Computed values

Formula; Case; Method; Remark; Result
bare TiN(100) surface; "reaction [C5H7O2]* + RuCp2 → C5H5* + [C5H7O2]Ru(C5H5)* (RuCp2 = bis(cyclopentadienyl)ruthenium) at a full inhibitor layer of acetylacetone (enol) (bound by Hacac → C5H7O2* + ½ H2; 3.4 per nm²), A = 1.78 nm², P = 10 Pa"; transition-state theory on rev-vdW-DF2//r²SCAN+rVV10; "not checked against measurements; from a constrained structure, not a true saddle; the final products' energy is unknown; with estimated vibrations"; "log10 of the net rate per site in s⁻¹, ignoring competing reactions (150 °C) -66.8; log10 of the net rate per site in s⁻¹, ignoring competing reactions (250 °C) -54.0; log10 of the net rate per site in s⁻¹, ignoring competing reactions (350 °C) -45.2"
amorphous Si3N4 film surface with NH2 and NH site densities of 4.3 and 4.3 nm⁻², respectively; "reaction CH3O3S* + H2 → MeSO3H + H* at a full inhibitor layer of methanesulfonic acid (bound by MeSO3H + NH2* → CH3SO3* + NH3; 3.4 per nm²), A = 1.16 nm², P = 10 Pa"; transition-state theory on r²SCAN+rVV10; "this method missed its lab check on layers' densities and losses; its edge-sharing tetrahedra may be unusually reactive; one patch of a glass that a learned potential made; the loss may only thin the layer; the slab has a lower form"; "log10 of the net rate per site in s⁻¹, ignoring competing reactions (150 °C) -23.1; log10 of the net rate per site in s⁻¹, ignoring competing reactions (250 °C) -18.3; log10 of the net rate per site in s⁻¹, ignoring competing reactions (350 °C) -15.1; log10 of the net rate per site in s⁻¹, ignoring competing reactions (450 °C) -12.7"
amorphous SiO2 with 4.1 OH per nm²; "reaction O-H* + MoCl5 → O-MoCl4* + HCl at a full inhibitor layer of dichlorodimethylsilane (bound by SiMe2Cl2 + H* → SiC2H6Cl* + HCl; 2.8 per nm²), 1.45 nm² cell, gas at 10 Pa"; transition-state theory on HSE06-D3(BJ)//r²SCAN+rVV10; "not checked against measurements; one patch of a glass that a learned potential made; the slab has a lower form; with estimated vibrations"; "log10 of the net rate per site in s⁻¹, ignoring competing reactions (250 °C) -8.4; log10 of the net rate per site in s⁻¹, ignoring competing reactions (400 °C) -7.0; log10 of the net rate per site in s⁻¹, ignoring competing reactions (550 °C) -6.1"
amorphous HfO2 surface bearing 6.7 OH groups per nm²; "reaction O-H* + Hf(NEtMe)4 → O-Hf(NEtMe)3* + HNEtMe (Hf(NEtMe)4 = tetrakis(ethylmethylamido)hafnium) at a full inhibitor layer of butylphosphonic acid (bound by BuPO3H2 + OH* → PC4H10O3* + H2O; 3.3 per nm²), less one molecule per cell,, A = 1.19 nm², P = 10 Pa"; transition-state theory on ωB97M-V//r²SCAN+rVV10; "not checked against measurements; one patch of a glass that a learned potential made; with estimated vibrations"; "log10 of the net rate per site in s⁻¹, ignoring competing reactions (150 °C) 4.0; log10 of the net rate per site in s⁻¹, ignoring competing reactions (250 °C) 3.0; log10 of the net rate per site in s⁻¹, ignoring competing reactions (350 °C) 1.3"
clean Mo(110); reaction Si(NCO)4 → Si(NCO)3* + NCO*, A = 1.12 nm², P = 10 Pa; transition-state theory on r²SCAN+rVV10; "this method missed its lab check on sticking probabilities; the product can fall back, so it assumes a further step that takes 1 s"; "log10 of the net rate per site in s⁻¹, ignoring competing reactions (150 °C) -0.4; log10 of the net rate per site in s⁻¹, ignoring competing reactions (250 °C) -0.2; log10 of the net rate per site in s⁻¹, ignoring competing reactions (350 °C) -0.1; log10 of the net rate per site in s⁻¹, ignoring competing reactions (450 °C) 0.0"
clean Ru(0001); reaction thiophene → C4H4S* (with its ring open), A = 1.01 nm², P = 10 Pa; transition-state theory on rev-vdW-DF2//r²SCAN+rVV10; this method missed its lab check on sticking probabilities; "log10 of the net rate per site in s⁻¹, ignoring competing reactions (150 °C) 4.4; log10 of the net rate per site in s⁻¹, ignoring competing reactions (250 °C) 4.4; log10 of the net rate per site in s⁻¹, ignoring competing reactions (350 °C) 4.4; log10 of the net rate per site in s⁻¹, ignoring competing reactions (450 °C) 4.3"
clean W(110); "reaction SiMe(NMe2)3 → C7H20N3Si* + H* (by C-H scission; SiMe(NMe2)3 = tris(dimethylamino)(methyl)silane), A = 1.13 nm², P = 10 Pa"; transition-state theory on rev-vdW-DF2//r²SCAN+rVV10; "this method missed its lab check on sticking probabilities; a lower path may exist; assumes that the H is carried off; with estimated vibrations"; "log10 of the net rate per site in s⁻¹, ignoring competing reactions (150 °C) 4.3; log10 of the net rate per site in s⁻¹, ignoring competing reactions (250 °C) 4.2; log10 of the net rate per site in s⁻¹, ignoring competing reactions (350 °C) 4.0; log10 of the net rate per site in s⁻¹, ignoring competing reactions (450 °C) 3.2"
amorphous Al2O3 surface bearing 7.2 OH groups per nm²; "reaction [CH3O3S]* + MoCl5 → Cl* + [CH3O3S]MoCl4 at a full inhibitor layer of methanesulfonic acid (bound by MeSO3H + OH* → CH3SO3* + H2O; 3.6 per nm²), A = 1.11 nm², P = 10 Pa"; transition-state theory on rev-vdW-DF2//r²SCAN+rVV10; "not checked against measurements; from a constrained structure, not a true saddle; in the adsorbed product the ligand only bridges to the surface; one patch of a glass that a learned potential made; the slab has a lower form; the true top may be higher; with estimated vibrations"; "log10 of the net rate per site in s⁻¹, ignoring competing reactions (250 °C) -6.7; log10 of the net rate per site in s⁻¹, ignoring competing reactions (400 °C) -5.7; log10 of the net rate per site in s⁻¹, ignoring competing reactions (550 °C) -5.1"
clean Cu(100); "reaction BuSH → SBu* + H* (by S-H scission; BuSH = butanethiol), A = 1.01 nm², P = 10 Pa"; transition-state theory on optB88-vdW//r²SCAN+rVV10; "r2SCAN+rVV10 missed its lab check on sticking probabilities; assumes that the H is carried off"; "log10 of the net rate per site in s⁻¹, ignoring competing reactions (150 °C) 4.4; log10 of the net rate per site in s⁻¹, ignoring competing reactions (250 °C) 4.4; log10 of the net rate per site in s⁻¹, ignoring competing reactions (350 °C) 4.3; log10 of the net rate per site in s⁻¹, ignoring competing reactions (450 °C) 4.1"
hydroxylated m-ZrO2(-111) slab carrying 4.5 bridging OH per nm²; "reaction O-H* + MoO2Cl2 → O-MoO2Cl* + HCl at a full inhibitor layer of butanal (bound by butanal + H* → C4H9O*; 3.0 per nm²), less one molecule per cell,, A = 1.33 nm², P = 10 Pa"; transition-state theory on r²SCAN+rVV10; "not checked against measurements; from a constrained structure, not a true saddle; other bonds change too; the products lie above the transition state; with estimated vibrations"; "log10 of the net rate per site in s⁻¹, ignoring competing reactions (250 °C) 3.8; log10 of the net rate per site in s⁻¹, ignoring competing reactions (400 °C) 4.2; log10 of the net rate per site in s⁻¹, ignoring competing reactions (550 °C) 4.1"